Calculations on an O atom (neighbours Ga at 1.89 Å (which has 5 O), Zn at 2.05 Å (4 O), Zn at 2.10 Å (5 O), In at 2.19 Å (4 O)) in a-InGaZnO4 obtained at a quenching rate of 3 K ps⁻¹ (melt-quench model no. 7, without defects, 1 eV smearing, energy calibration from the experimental ZnO peak position) with r²SCAN with half a core hole (remark: not checked against measurements; a learned potential made the glass) yield an O K-edge σ_abs at peak 1 of 3 of 1.15 Mb, a σ_abs at O K-edge peak 2 of 3 of 1.02 Mb and an O K-edge NEXAFS cross section at the 3rd of 3 maxima of 0.69 Mb.